First-principles data

## NaYS2 (space group R-3m, #166), (11-20) slab, 9.8 Å thick layer
rSCAN results
ionisation energy: 4.98 eV

## Hf3S5Se (space group R3, #146), two-dimensional crystal, 2-layer stack
PBE+D3(BJ) results
ionisation energy: 6.12 eV

## ordered Sc0.5Al0.5N (space group P4/mmm, #123), (110) slab, 6.4 Å thick layer
DFT (LDA) results
ionisation energy: 3.87 eV

## NaLaO2 (space group I4_1/amd, #141), (110) slab, 10.2 Å thick layer
DFT (PBE) results
ionisation energy: 3.53 eV

## In3PAs2 (space group P3m1), (11-20) surface, 8.5 Å film
PBE+D3(BJ) results
ionisation energy: 4.91 eV

## BaZnO2 (space group P3_121, #152), (10-10) slab, 6.8 Å thick layer
vdW-DF-C09 results
ionisation energy: 3.61 eV

## ordered Hf0.5Zr0.5O2 (space group Pmmn, #59), (010) slab, 7.1 Å thick layer
PBE0@PBE results
ionisation energy: 7.39 eV

## ilmenite-type CdSnO3, (0001) slab, 20.0 Å thick layer
PBE+D3 results
ionisation energy: 6.50 eV

## Al3P2As (space group Imm2, #44), (010) slab, 17.6 Å thick layer
TPSS results
ionisation energy: 5.55 eV

## ordered Ge0.5Si0.5O2 (space group Cmmm, #65), (100) slab, 6.1 Å thick layer
SCAN results
ionisation energy: 8.62 eV

## ScGaAlN3 (space group P3m1), (11-20) surface, 9.7 Å film
DFT (PBEsol) results
ionisation energy: 4.61 eV

## CsCl-type CsH (space group Pm-3m, #221), (110) slab, 10.9 Å thick layer
PBE+D3(BJ) results
ionisation energy: 2.79 eV

## SrCl2, (010) thin film, around 13 Å in thickness
revPBE+D3(BJ) results
ionisation energy: 7.44 eV

## wurtzite AlAs, (10-10) slab, 10.4 Å thick layer
PBEsol+D3(BJ) results
ionisation energy: 5.28 eV
expt.: AlAs (F-43m): ionisation energy 6 eV

## ScBiSb2Te6, two-dimensional crystal
hybrid DFT (HSE06) results
remark: doubtful
ionisation energy: 5.64 eV

## AgO4I (space group I-42m, #121), (110) slab, 3.7 Å thick layer
DFT (PBEsol) results
ionisation energy: 7.16 eV

## Si5C (space group I-4m2, #119), (100) slab, 7.1-Å-thick slab passivated with hydrogen
DFT (LDA) results
ionisation energy: 4.20 eV

## AlBN2, two-dimensional crystal
hybrid DFT (HSE06) results
ionisation energy: 6.14 eV

## LaBO3 (space group Pnma, #62), (010) slab, 7.6 Å thick layer
DFT (PBEsol) results
ionisation energy: 6.31 eV

## monoclinic InSe (space group C2/m, #12), two-dimensional crystal, 3-layer stack
PBEsol+D3 results
ionisation energy: 5.50 eV

## brucite (MgH2O2), two-dimensional crystal, number of layers: 1
HSE06@PBE results
ionisation energy: 5.95 eV

## Sn2GeS2Se4 (space group Cm), sheet, 1 layer
HSE06@PBE results
remark: doubtful
ionisation energy: 6.20 eV

## GeSi3 (space group P2/m), (001) surface, 6.8 Å film, hydrogen-capped
DFT (PBEsol) results
ionisation energy: 4.61 eV

## rhombohedral NaNbO3 (space group R3c, #161), (11-20) slab, 11.0 Å thick layer
DFT (PBE) results
ionisation energy: 6.26 eV

## GaAl2AsSb2 (space group Imm2), (010) surface, 6.4 Å film
DFT (PBE) results
ionisation energy: 4.95 eV

## InGaAsSb (space group R3m), (11-20) surface, 4.4 Å film
PBEsol+D3(BJ) results
ionisation energy: 5.05 eV

## PbCdSeTe (space group R3m, #160), (11-20) slab, 6.5 Å thick layer
WC results
ionisation energy: 4.99 eV

## C (space group Fd-3m), (110) surface, 5.0 Å film, hydrogen-capped
DFT (r2SCAN) results
ionisation energy: 3.53 eV

## baddeleyite-type TaNO, (001) slab, 5.2 Å thick layer
HSE06@PBE results
ionisation energy: 7.11 eV

## wurtzite ZnTe, (10-10) slab, 7.4 Å thick layer
PBE+D4 results
ionisation energy: 5.12 eV
expt.: ZnTe (cubic): ionisation energy 5.76 eV (298 K, photoelectric threshold)

## α-MgCl2 (space group R-3m, #166), two-dimensional crystal, number of layers: 1
DFT (r2SCAN) results
ionisation energy: 8.63 eV

## WSTe (space group R3m, #160), two-dimensional crystal, number of layers: 1
DFT (r2SCAN) results
remark: doubtful
ionisation energy: 5.94 eV